First-principles data

Ag8Al (I4/mmm) was studied in rev-vdW-DF2, where its electronic density of states near the Fermi level (within about 0.2 eV) equals 0.275 states/eV per atom.

LuCoIrGe2 (I-4m2) was studied in r2SCAN meta-GGA, where its electronic density of states near the Fermi level (within about 0.2 eV) equals 0.361 states/eV per atom, its Hill shear modulus equals 77.01 GPa, its Hill-averaged Young's modulus equals 198.9 GPa, its elastic stiffness coefficient c11 equals 241.2 GPa, its elastic stiffness coefficient c12 equals 118.5 GPa and its elastic stiffness coefficient c13 equals 110.2 GPa.

TaV2N3 (P4/mmm) was studied in DFT (PBEsol), where its electronic density of states near the Fermi level (within about 0.2 eV) equals 0.782 states/eV per atom, its Hill shear modulus equals 101.3 GPa, its Hill-averaged Young's modulus equals 271.9 GPa, its elastic stiffness coefficient c11 equals 540.6 GPa, its elastic stiffness coefficient c12 equals 141.6 GPa and its elastic stiffness coefficient c13 equals 182.1 GPa.

NiCuIn4 (P4/mmm) (on the lattice of NiAuIn4) was studied in r2SCAN meta-GGA, where its electronic density of states near the Fermi level (within about 0.2 eV) equals 0.370 states/eV per atom.

Within r2SCAN meta-GGA, Mg3Pt2ZnGa3 (P-62m) is found to have an electronic density of states near the Fermi level (within about 0.2 eV) of 0.265 states/eV per atom.

Within DFT (PBEsol), Hf2MoN (Immm) is found to have an electronic density of states near the Fermi level (within about 0.2 eV) of 0.645 states/eV per atom, a Fermi velocity averaged over the Fermi surface of 3.090 10⁵ m/s, a direction-averaged ω_p of 3.520 eV and an orientation-averaged ρλ product of 14.53 10⁻¹⁶ Ω m².

Within HSE06 hybrid DFT, manganese (Mn) (R-3m) (remark: doubtful: the cells may differ in a second way, such as a distortion that only some of them made, so their differences needn't come from the stated change) is found to have an electronic density of states near the Fermi level (within about 0.2 eV) of 0.808 states/eV per atom and a Fermi velocity averaged over the Fermi surface of 3.652 10⁵ m/s.

CaVNiAs2 (I-4m2) was studied in DFT (PBEsol), where its electronic density of states near the Fermi level (within about 0.2 eV) equals 0.546 states/eV per atom, its spin polarisation near the Fermi level equals 55.52 %, its Hill shear modulus equals 28.99 GPa, its Hill-averaged Young's modulus equals 76.87 GPa, its elastic stiffness coefficient c11 equals 139.7 GPa and its elastic stiffness coefficient c12 equals 63.85 GPa.

Co4Ga3Ge (P4/mmm) (uniaxial strain ∥ [110]: -0.5%) was studied in HSE12s, where its electronic density of states near the Fermi level (within about 0.2 eV) equals 0.351 states/eV per atom, its spin polarisation near the Fermi level equals -41.44 %, its maximum atom-resolved spin moment equals 2.004 μ_B, its strain-induced change in total energy equals -0.279 meV per atom and its uniaxial stress (tension positive) equals -0.035 GPa.

Within BEEF-vdW, MoTiSiGe3 (C2) (-0.75% (010) biaxial strain) is found to have an electronic density of states near the Fermi level (within about 0.2 eV) of 0.474 states/eV per atom, a strain-induced change in total energy of 1.827 meV per atom and a mean biaxial stress (tension positive) of -2.504 GPa.

VRh2Pt (P4/mmm) was studied in HSE06 hybrid DFT (remark: doubtful: the average over energy may be far from the value at the Fermi level itself, and can even change the other way), where its electronic density of states near the Fermi level (within about 0.2 eV) equals 0.593 states/eV per atom.

Within HISS, Zr4PdAu (P4/mmm) is found to have an electronic density of states near the Fermi level (within about 0.2 eV) of 0.477 states/eV per atom.